Compound; Case; Method; Remark; Result
amorphous SiO2 with 4.1 OH per nm²; "reaction O-[C3H9Si]* + MoO2Cl2 → O-MoO2Cl* + [C3H9Si]Cl at a full inhibitor layer of (dimethylamino)trimethylsilane (bound by SiMe3(NMe2) + H* → SiC3H9* + C2H7N; 2.8 per nm²), less one molecule per cell,, 1.45 nm² cell, gas at 10 Pa"; transition-state theory on ωB97M-V//r²SCAN+rVV10; "not checked against measurements; one patch of a glass that a learned potential made; the slab has a lower form; with estimated vibrations"; "log10 of the net rate per site in s⁻¹, ignoring competing reactions (250 °C) -8.2; log10 of the net rate per site in s⁻¹, ignoring competing reactions (400 °C) -6.4; log10 of the net rate per site in s⁻¹, ignoring competing reactions (550 °C) -5.3"
amorphous Si3N4 with 4.3 NH2 and 4.3 NH per nm², carrying the product of N-H* + Ru(C6H6)(chd) → N-Ru(C6H6)(chd·H)*; reaction Ru(C6H6)(chd·H)* + H2 → RuH(C6H6)(chd·H)* + H* (with that H on an atom that held the fragment), 1.16 nm² cell, gas at 10 Pa; transition-state theory on ωB97M-V//r²SCAN+rVV10; "not checked against measurements; a lower path may exist; its edge-sharing tetrahedra may be unusually reactive; one patch of a glass that a learned potential made; the precursor's own reaction is doubtful; the product can fall back, so it assumes a further step that takes 1 s; the slab has a lower form; with estimated vibrations"; "log10 of the net rate per site in s⁻¹, ignoring competing reactions (150 °C) -5.6; log10 of the net rate per site in s⁻¹, ignoring competing reactions (250 °C) -6.6; log10 of the net rate per site in s⁻¹, ignoring competing reactions (350 °C) -7.3; log10 of the net rate per site in s⁻¹, ignoring competing reactions (450 °C) -7.8"
bare Ru(0001); "reaction [C6H6N]* + Hf(MeCp)2Me(OMe) → Me* + [C6H6N]Hf(MeCp)2(OMe)* (Hf(MeCp)2Me(OMe) = methoxo(methyl)bis(methylcyclopentadienyl)hafnium) at a full inhibitor layer of aniline (bound by aniline → C6H6N* + ½ H2; 1.9 per nm²), 1.57 nm² cell, gas at 10 Pa"; transition-state theory on optB88-vdW//r²SCAN+rVV10; "not checked against measurements; the product can fall back, so it assumes a further step that takes 1 s; with estimated vibrations"; "log10 of the net rate per site in s⁻¹, ignoring competing reactions (150 °C) 1.9; log10 of the net rate per site in s⁻¹, ignoring competing reactions (250 °C) -1.4; log10 of the net rate per site in s⁻¹, ignoring competing reactions (350 °C) -4.0"